HSE06 gives the Mg-H pair (Mg(Al)–Hᵢ) in 2H-AlN (N↑ − N↓ equivalent to 0 μB at q = 0 and 1 μB at q = -1, higher-lying local minimum at q = -1) (remark: one charge is never the lowest (negative U); such energies were too low in their lab check) a vertical absorption energy for exciting an electron from the defect at charge -1 to the conduction band of 4.22 eV and a photon energy of vertical emission on hole capture at charge -1, if radiative of 1.37 eV.

rev-vdW-DF2//r2SCAN+rVV10 predicts that the reaction PH3(g) → PH2* + H* (dissociative adsorption; PH2 goes to the Ga adatom and H to the N rest atom) at an adatom and the nearest rest atom (bare Ga and bare N) on clean GaN(0001̄)-(2×2) surface with Ga adatoms (1.05 nm² simulation cell) (remark: not checked against measurements) has a reaction energy relative to the separated reactants of -3.00 eV.

harmonic transition-state theory on r2SCAN+rVV10//rev-vdW-DF2 gives the reaction Si2H6* → 2 SiH3* on Si-terminated tetragonal MoSi2(112) precovered with 4.0 N(CH3)2 per nm² (periodic surface cell of 1.24 square nanometres) (remark: the same calculation in rev-vdW-DF2 missed its lab check on clean surfaces' barriers; an adsorbed state may be short-lived; the barrier may be too high, as the path starts above the reactants' lowest state) a log10 of the site-normalized backward rate constant in s⁻¹ at unit coverages, 300 °C of -3.0.

HSE06 on r2SCAN geometries predicts that an O atom (bonded to 1 Ga and 3 Zn; 3.33 Å from the defect) at interstitial H (charge +1; as a hydroxyl; nearest metals Ga at 2.5 Å, Zn at 2.6 Å, Zn at 2.9 Å, Zn at 2.9 Å and Zn at 3.0 Å) in amorphous Ga-Zn-O with Ga:Zn = 1:5 (remark: such values missed their lab check; a learned potential made the glass) has a nuclear quadrupole coupling constant C_Q of ¹⁷O of 2.68 MHz.

r2SCAN molecular dynamics gives the recoil ejection of P from the surface of clean (110) surface of InP (one trajectory, P atom with 3 P-In bonds to the surface, 0.01 Å down from the highest atom, given 6.967 eV at 50° from the outward surface normal, random unshadowed azimuth, cell area 1.47 nm², T = 0 K) a net upward shift of the phosphorus atom 12.78 fs into the trajectory of 0.53 Å, a net upward shift of the phosphorus atom 24.53 fs into the trajectory of 1.03 Å, a net upward shift of the phosphorus atom 37.75 fs into the trajectory of 1.58 Å, a net upward shift of the phosphorus atom 50.39 fs into the trajectory of 2.02 Å, a net upward shift of the phosphorus atom 67.21 fs into the trajectory of 2.50 Å and a net upward shift of the phosphorus atom 92.42 fs into the trajectory of 3.02 Å.

optB88-vdW//rev-vdW-DF2 gives Si₃H₈* dissociation to SiH₃SiHSiH₃* and H* on the Co/Si-terminated CoSi(100) surface at a preadsorbed PF₃ coverage of 4.3 nm⁻² (periodic surface cell of 1.17 square nanometres) (remark: the same calculation in rev-vdW-DF2 missed its lab check on clean surfaces' barriers; an adsorbate has partly split; further bonds break past the saddle) an activation barrier for the back reaction starting from separately adsorbed products of 1.04 eV.

PBEsol on HSE06 geometries predicts that the Ba-Zr pair (Ba(Hf)–Zr(Hf)) in m-HfO₂ (q = -1, S = 1/2, approximately C1 symmetry) (remark: this charge is never the stable one) has a total net spin on barium atoms of 0.03 electrons, a total net spin on hafnium atoms of -0.01 electrons, a total net spin on oxygen atoms of 0.99 electrons and a total net spin on zirconium atoms of 0.00 electrons.

r2SCAN predicts that an O atom (bonded to 1 In and 3 Ga; 3.88 Å from the defect) at an O vacancy (charge 0; the missing O was bonded to 1 In and 2 Ga; nearest metals Ga at 1.6 Å, In at 1.7 Å, Ga at 2.2 Å, Zn at 2.9 Å and In at 3.1 Å) in amorphous mixed oxide of indium, gallium and zinc in the atomic proportions 2:3:1 (remark: such values missed their lab check; a learned potential made the glass) has a nuclear quadrupole coupling constant C_Q of ¹⁷O of -1.79 MHz and an electric-field-gradient (EFG) asymmetry η of 0.59.

harmonic transition-state theory on optB88-vdW//rev-vdW-DF2 predicts that breakdown of RhCl(CO)₂* into RhCl(CO)* and CO* on an Rh(211) surface carrying a preadsorbed B layer of 10.3 atoms per nm² (periodic surface cell of 1.07 square nanometres) (remark: the same calculation in rev-vdW-DF2 missed its lab check on clean surfaces' barriers; it may split as it lands; may be too fast, as any rise to the separated fragments isn't counted) has a 200 °C forward rate constant, log10(k/s⁻¹) of 11.0, a 300 °C forward rate constant, log10(k/s⁻¹) of 11.4 and a 400 °C forward rate constant, log10(k/s⁻¹) of 11.6.

r2SCAN+rVV10 gives a top Cu atom (originally bonded to 3 Br) carrying 2 CO on CuBr(110) (in-plane supercell area: 1.78 nm2) (remark: a state may be metastable; the whole slab distorted, so it may not be the real surface) a Bader charge of the Cu atom of 0.56 e, a total ligand charge by Bader partitioning of -0.36 e, an outward relaxation of the Cu atom of 1.29 Å, a shortest Cu–surface bond length of 2.37 Å and a number of remaining Cu–surface bonds of 1.

ωB97M-V/SMD//B3LYP-D4 predicts that hydrolytic Si–N scission mediated by aqueous HF in a Si(NH₂)₃-NH₂ cluster representing silicon nitride (3 additional explicit water molecules, 1 M etchant, associative mechanism) (remark: this method missed its lab check; the change with temperature is unreliable; another of the molecules may react from a side branch more easily; ωB97M-V's Si-N barriers are far below those from measured etch rates) has a Gibbs free energy of activation ΔG‡ at 80 °C for the greatest climb from the reactants or any previously reached minimum of 40.1 kJ/mol and a log10(k_Eyring/s⁻¹) per bond at 80 °C with 1 mol/L etchant of 6.9.

r2SCAN+rVV10//rev-vdW-DF2 predicts that Mo(PhEt)2 adsorbed on Mo(321) precovered with 5.4 CO per nm² (1.67 nm² cell, PhEt: ethylbenzene) (remark: the same calculation in rev-vdW-DF2 missed its lab check on clean surfaces; an adsorbate's ring lies on the surface, and has nearly left its metal) has an adsorbate binding energy (negative = attractive) of -4.51 eV and an adsorption energy difference from the bare surface (positive if weaker) of 1.87 eV.

HSE06 predicts that the Sc-Sc pair (Sc(Si)–Sc(Si)) in 4H-SiC (4H polytype, charge -1, spin 1/2, on the quasi-cubic site of Si and the quasi-cubic site of Si, about C1 symmetry, nucleus: C with 4 Si at 1.87 to 1.90 Å, 2.92 Å from the atom with the most spin) has an isotropic ¹³C hyperfine coupling constant of 11.2 MHz, a ¹³C anisotropic hyperfine parameter b (A∥ = a + 2b) of 3.10 MHz, a Voronoi spin population of the atom of 0.026 electrons, a net s-electron spin within the atom's projector augmented-wave sphere of 0.002 electrons and an atomic p spin population ρp (PAW sphere) of 0.015 electrons.

HSE06 (partly with r2SCAN force constants) + T-matrix and Boltzmann transport gives interstitial Fe in wurtzite ZnO (P63mc) (charge +3, 5 unpaired electrons, no free-carrier scattering, 1e20 defects/cm³) (remark: the same calculation in r2SCAN missed its lab check on dopants that give free carriers; the defect's scattering is probably a little low; leaves out scattering by the defect's spin or reorientation; the longest shear waves are probably too slow) a defect contribution to the mean phonon scattering rate at 0.5 THz of 0.25 ns⁻¹ and a defect contribution to the mean phonon scattering rate at 1 THz of 4.0 ns⁻¹.

r2SCAN+rVV10 gives a C atom (in C2H5N; bonded to 3 H and N) of the adsorbed product of the step NMe2* → MeN=CH2* + H* (earlier: NMe2 is adsorbed alone) on bare Cu(111) (coverage 1.14 per nm²) (remark: the product may have lower forms) a C–H bond length of 1.09 Å, a C–N bond length of 1.46 Å and a z coordinate relative to the highest non-hydrogen atom of the slab without adsorbate of 2.9 Å.

a mean-field microkinetic model on optB88-vdW//rev-vdW-DF2 (worse than guessing on published processes) predicts that thermal ALD of CuAl2 on Al/Cu-terminated θ-CuAl2(101) from Cu(P(CH3)3)(acac), then AlI3, then H2 (doses: 10 Pa for 2 s then 100 Pa for 10 s then 100 Pa for 10 s, with 5 s purges, acac: acetylacetonate) (remark: this model missed its lab check; growth from the precursor alone may be false; the precursor already loosens a ligand as it lands; the model has no sink for the precursor's carbon, so any that stays limits growth; saturation is unsure, as dense layers rebuild the surface; no growth of CuAl2; that may be false, as this functional puts deposition too far uphill) has a net GPC (Al, 400 °C) of -0.013 atoms/nm² and a net GPC (Cu, 400 °C) of -0.0065 atoms/nm².